LuNbO4 in P21
functional: DFT (r2SCAN)
effective mass of electrons: 1.82 m0

HfSnS4 in P3m1, -2% biaxial strain in the (0001) plane
functional: DFT (PBE)
effective mass of electrons: 0.49 m0

CdZnSSe in P3m1, +2.4% [0001] uniaxial strain
functional: DFT (PBEsol)
effective mass of electrons: 0.08 m0

yttrium orthoniobate in P2₁, (001) biaxial strain, ε = -3%
functional: TPSS
effective mass of electrons: 1.64 m0

PbCdSSe in P3m1, -1% [11-20] uniaxial strain
functional: SCAN
remark: doubtful
effective mass of electrons: 0.28 m0

Cs2O in R-3m, +3% shear strain between [0001] and [1-100]
functional: DFT (PBE)
effective mass of electrons: 0.39 m0

ScIn₂GaN₄ in Cm, at a pressure of 7.5 GPa
functional: revTPSS
effective mass of electrons: 0.13 m0

WCrO₆ in Cmm2, sheared by +1.8% between the [010] and [001] axes
functional: DFT (PBEsol)
effective mass of electrons: 0.91 m0

SbAlO₃ in P4mm, lattice parameters set to SbFeO₃ values
functional: DFT (r2SCAN)
effective mass of electrons: 0.35 m0

scheelite hafnium germanate
functional: DFT (PBE)
remark: doubtful
effective mass of electrons: 0.72 m0

Na4Cl3Br in I4/mmm
functional: DFT (PBE)
effective mass of electrons: 0.38 m0

InAlN₂ in Cm, +1.6% equibiaxial strain in (001), other strain components zero
functional: DFT (PBE)
effective mass of electrons: 0.16 m0

GeSi₃O₈ in C2/m, (100) biaxial strain, ε = +1%
functional: DFT (PBE)
effective mass of electrons: 0.42 m0

V2MoO8, sheet, +1% uniaxial strain along a shortest lattice vector, other dimensions held
functional: DFT (r2SCAN)
effective mass of electrons: 0.97 m0

zirconium titanate in P-4m2
functional: DFT-LDA
remark: doubtful
effective mass of electrons: 0.94 m0

MgZnO₂ in R3m, -2.25% equibiaxial strain in (10-10), other strain components zero
functional: DFT (PBEsol)
effective mass of electrons: 0.25 m0

cubic perovskite strontium zirconium oxide, (111) biaxial strain, ε = +3%
functional: DFT (PBE)
effective mass of electrons: 0.50 m0

Cd₂ZnTe₃ in I-4m2, uniaxial [001] strain of -3%, laterally clamped
functional: DFT (PBEsol)
effective mass of electrons: 0.07 m0

Na2SO in P31m
functional: DFT (PBE)
effective mass of electrons: 0.49 m0

CsRbPtCl6 in F-43m
functional: DFT (PBE)
effective mass of electrons: 0.94 m0

In3AlB2N6 in Cm
functional: DFT (r2SCAN)
effective mass of electrons: 0.23 m0

In₂ScAlN₄ in P3m1
functional: DFT (PBE)
effective mass of electrons: 0.18 m0

Ga₅P₄As in R3m, +1.6% [1-100] uniaxial strain
functional: DFT (r2SCAN)
remark: doubtful
effective mass of electrons: 0.33 m0

TiSn2S5Se in P3m1, on the lattice of HfSn2S5Se
functional: PBE+D3(BJ)
remark: doubtful: the gap is so narrow that the bands may be inverted
effective mass of electrons: 0.46 m0